Computed values

compound; symmetry; theory; result
Rb2CaThO4; P2/m, monoclinic; r²SCAN; "O 2p PDOS per atom integrated over occupied states 5.0; occupied O 2p band center relative to the valence band maximum -1.46 eV"
Bi2Sn3S6; C2/m; r2SCAN+rVV10; "S 3p PDOS per atom integrated over occupied states 4.6; occupied S 3p band center relative to the valence band maximum -3.42 eV"
Sr2Pd4SnGe3; P-4m2; r²SCAN; "Ge 4s PDOS per atom integrated over occupied states 1.5; centre of gravity of the occupied Ge 4s states with respect to the Fermi energy -8.68 eV; Ge 4p PDOS per atom integrated over occupied states 3.0; centre of gravity of the occupied Ge 4p states with respect to the Fermi energy -2.99 eV"
Hf4NiGa; I422; r²SCAN; "Ga 4p PDOS per atom integrated over occupied states 2.6; centre of gravity of the occupied Ga 4p states with respect to the Fermi energy -2.73 eV"
BaMnMo2O8; R-3, rhombohedral; r2SCAN+U; "O 2p PDOS per atom integrated over occupied states 4.8; occupied O 2p band center relative to the valence band maximum -3.40 eV"
YRu2RhC; P4/mmm, tetragonal; r²SCAN; "Y 4d PDOS per atom integrated over occupied states 2.0; centre of gravity of the occupied Y 4d states with respect to the Fermi energy -2.65 eV; Ru 4d PDOS per atom integrated over occupied states 7.1; centre of gravity of the occupied Ru 4d states with respect to the Fermi energy -2.35 eV; Rh 4d PDOS per atom integrated over occupied states 8.0; centre of gravity of the occupied Rh 4d states with respect to the Fermi energy -3.04 eV"
magnesium pyrosulfate; P-1, triclinic; r²SCAN; "S 3p PDOS per atom integrated over occupied states 1.3; occupied S 3p band center relative to the valence band maximum -6.34 eV; O 2p PDOS per atom integrated over occupied states 4.9; occupied O 2p band center relative to the valence band maximum -2.93 eV"
Ca2Pd6SiB; R-3m, rhombohedral; r²SCAN; "Pd 4d PDOS per atom integrated over occupied states 9.4; centre of gravity of the occupied Pd 4d states with respect to the Fermi energy -3.26 eV; Si 3p PDOS per atom integrated over occupied states 3.1; centre of gravity of the occupied Si 3p states with respect to the Fermi energy -3.50 eV; B 2p PDOS per atom integrated over occupied states 2.5; centre of gravity of the occupied B 2p states with respect to the Fermi energy -4.31 eV"
Y6Sn2SbTe3; C2/m, monoclinic; r2SCAN+rVV10; "Y 4d PDOS per atom integrated over occupied states 2.0; centre of gravity of the occupied Y 4d states with respect to the Fermi energy -2.84 eV; Sn 5s PDOS per atom integrated over occupied states 1.4; centre of gravity of the occupied Sn 5s states with respect to the Fermi energy -7.39 eV; Sn 5p PDOS per atom integrated over occupied states 3.3; centre of gravity of the occupied Sn 5p states with respect to the Fermi energy -1.73 eV"
Ba2RuOsO6; R-3m; r²SCAN; "Ba 5p PDOS per atom integrated over occupied states 5.9; centre of gravity of the occupied Ba 5p states with respect to the Fermi energy -12.72 eV; Ru 4d PDOS per atom integrated over occupied states 6.3; centre of gravity of the occupied Ru 4d states with respect to the Fermi energy -3.02 eV; Os 5d PDOS per atom integrated over occupied states 5.4; centre of gravity of the occupied Os 5d states with respect to the Fermi energy -5.14 eV"
CaZr2Zn6; P6/mmm, hexagonal; r²SCAN; "Zr 4d PDOS per atom integrated over occupied states 3.6; centre of gravity of the occupied Zr 4d states with respect to the Fermi energy -1.68 eV; Zn 3d PDOS per atom integrated over occupied states 10; centre of gravity of the occupied Zn 3d states with respect to the Fermi energy -7.24 eV"
ScNiSb; P63/mmc, hexagonal; r²SCAN; "Sb 5p PDOS per atom integrated over occupied states 3.9; centre of gravity of the occupied Sb 5p states with respect to the Fermi energy -3.56 eV"
NaAg5Br8; I-4, tetragonal; r2SCAN+rVV10; "Ag 4d PDOS per atom integrated over occupied states 9.8; centre of gravity of the occupied Ag 4d states with respect to the Fermi energy -2.87 eV; Br 4p PDOS per atom integrated over occupied states 5.5; centre of gravity of the occupied Br 4p states with respect to the Fermi energy -2.48 eV"
L12 CoNi3; -; r²SCAN; "Co 3d PDOS per atom integrated over occupied states 7.7; centre of gravity of the occupied Co 3d states with respect to the Fermi energy -2.77 eV; Ni 3d PDOS per atom integrated over occupied states 8.8; centre of gravity of the occupied Ni 3d states with respect to the Fermi energy -2.49 eV"
Ba2PdBi3; Pmm2, orthorhombic; r2SCAN+rVV10; "Ba 5p PDOS per atom integrated over occupied states 6.0; centre of gravity of the occupied Ba 5p states with respect to the Fermi energy -13.83 eV; Pd 4d PDOS per atom integrated over occupied states 9.5; centre of gravity of the occupied Pd 4d states with respect to the Fermi energy -2.49 eV; Bi 6s PDOS per atom integrated over occupied states 1.8; centre of gravity of the occupied Bi 6s states with respect to the Fermi energy -10.62 eV"
Tl2VTe3O12; R-3m, rhombohedral; r²SCAN; "Tl 6s PDOS per atom integrated over occupied states 1.9; occupied Tl 6s band center relative to the valence band maximum -3.89 eV; Tl 6p PDOS per atom integrated over occupied states 0.4; occupied Tl 6p band center relative to the valence band maximum -4.25 eV; V 3d PDOS per atom integrated over occupied states 2.9; occupied V 3d band center relative to the valence band maximum -3.76 eV"
CuMnTaO6; P42nm, tetragonal; r2SCAN+U; "Cu 3d PDOS per atom integrated over occupied states 8.9; occupied Cu 3d band center relative to the valence band maximum -5.15 eV; Mn 3d PDOS per atom integrated over occupied states 4.7; occupied Mn 3d band center relative to the valence band maximum -4.23 eV; Ta 5d PDOS per atom integrated over occupied states 2.3; occupied Ta 5d band center relative to the valence band maximum -4.19 eV"
La2NF2; P-3m1, trigonal; r2SCAN+rVV10; "F 2p PDOS per atom integrated over occupied states 5.4; centre of gravity of the occupied F 2p states with respect to the Fermi energy -7.77 eV"
ordered AgIn0.5Ga1.5; R-3m, rhombohedral; r²SCAN; "Ag 4d PDOS per atom integrated over occupied states 9.8; centre of gravity of the occupied Ag 4d states with respect to the Fermi energy -5.35 eV; In 5s PDOS per atom integrated over occupied states 1.2; centre of gravity of the occupied In 5s states with respect to the Fermi energy -5.25 eV; In 5p PDOS per atom integrated over occupied states 1.9; centre of gravity of the occupied In 5p states with respect to the Fermi energy -4.27 eV"
ordered Zr0.5Ti0.5In; P4/mmm, tetragonal; r²SCAN; "In 5p PDOS per atom integrated over occupied states 2.3; centre of gravity of the occupied In 5p states with respect to the Fermi energy -3.08 eV"
CrPSeS3; C2/m, monoclinic; r2SCAN+rVV10; "Cr 3d PDOS per atom integrated over occupied states 4.7; occupied Cr 3d band center relative to the valence band maximum -1.97 eV; P 3p PDOS per atom integrated over occupied states 2.8; Se 4p PDOS per atom integrated over occupied states 4.4; occupied Se 4p band center relative to the valence band maximum -2.64 eV; S 3p PDOS per atom integrated over occupied states 4.5"
La3FeSn; Pm-3m, cubic; r²SCAN; "La 5d PDOS per atom integrated over occupied states 2.2; centre of gravity of the occupied La 5d states with respect to the Fermi energy -1.93 eV; La 4f PDOS per atom integrated over occupied states 0.2; centre of gravity of the occupied La 4f states with respect to the Fermi energy -1.32 eV; Fe 3d PDOS per atom integrated over occupied states 7.0; centre of gravity of the occupied Fe 3d states with respect to the Fermi energy -1.86 eV"
Sr3In4; Immm, orthorhombic; r²SCAN; "In 5s PDOS per atom integrated over occupied states 1.3; centre of gravity of the occupied In 5s states with respect to the Fermi energy -5.52 eV; In 5p PDOS per atom integrated over occupied states 2.7; centre of gravity of the occupied In 5p states with respect to the Fermi energy -1.79 eV"
MgMnO3; Pnma, orthorhombic; r2SCAN+U; "Mn 3d PDOS per atom integrated over occupied states 4.8; occupied Mn 3d band center relative to the valence band maximum -3.89 eV; O 2p PDOS per atom integrated over occupied states 5.1; occupied O 2p band center relative to the valence band maximum -2.63 eV"